Calculated properties

formula	symmetry	case	method	remark	formation enthalpy [eV]
Zr₂SiGeO₈	I4̄, tetragonal	neutral O self-interstitial, 24-atom supercell, elemental reference states	DFT (PBE)	doubtful: it includes the strain energy of another functional's geometry	2.59
filled skutterudite LaOs₄As₁₂	-	neutral As self-interstitial, 34-atom supercell, elemental reference states	rev-vdW-DF2	doubtful: it includes the strain energy of another functional's geometry	3.47
W₃MoS₇Se	P3m1, trigonal	neutral Se vacancy, 48-atom supercell, elemental reference states	SCAN	doubtful: it includes the strain energy of another functional's geometry	2.38
CsBC7	Amm2	neutral Cs vacancy, 36-atom cell, from the pure elements	r2SCAN meta-GGA	doubtful: it includes the strain energy of another functional's geometry	2.06
PbCdSeTe	R3m	neutral Te-on-Cd antisite, 28-atom cell, from the pure elements	PET-OMat-S (machine-learned potential)	-	1.47
PbSiGe₂	P3m1, trigonal	neutral Si vacancy, 36-atom supercell, elemental reference states	SevenNet-l3i5 (machine-learned potential)	-	-0.29
Tl₃ClBr₂	P6̄m2, hexagonal	neutral interstitial H, (0001) biaxial strain ε = -2.4% (indexed on the ordered crystal's axes), 24 atoms per cell, elemental reference states	AM05	doubtful: it includes the strain energy of another functional's geometry	1.95
Nb₂WMoSe₈	Pmm2, orthorhombic	neutral Nb vacancy (site 2 of 2), 24-atom supercell, elemental reference states	optB88-vdW	doubtful: it includes the strain energy of another functional's geometry	4.76
TaMo₃S₄Se₄	P3m1, trigonal	neutral Mo on the Se site (site 2 of 4), 36-atom supercell, elemental reference states	DFT (PBE)	doubtful: it includes the strain energy of another functional's geometry	4.18
Ga₄AlAs₅	Cm, monoclinic	neutral Ga vacancy (site 4 of 4), 30-atom supercell, elemental reference states	DFT (PBE)	-	3.40
Zr2CN	P4/mmm	neutral N vacancy, 32-atom cell, from the pure elements	DFT (PBEsol)	-	3.64
phase III sodium sulphate	-	neutral Na vacancy (6-fold site), 28-atom supercell, elemental reference states	RPBE	doubtful: it includes the strain energy of another functional's geometry	4.55
NaPd3O4	Pm-3n	neutral Pd-on-Na antisite, 32-atom cell, from the pure elements	DFT (PBE)	-	4.14
In₃GaP₄	P4̄3m, cubic	neutral interstitial H, 32-atom supercell, elemental reference states	r2SCAN meta-GGA	-	1.80
SiGe	P-3m1	neutral Ge-on-Si antisite (next to 4 Si), under -1.2% of biaxial strain in the (0001) plane, 32-atom cell, Si-rich	SevenNet-l3i5 (machine-learned potential)	-	-0.14
La4BiSb	I4mm	neutral Bi vacancy, 30-atom cell, from the pure elements	DFT (PBEsol)	doubtful: it includes the strain energy of another functional's geometry	4.02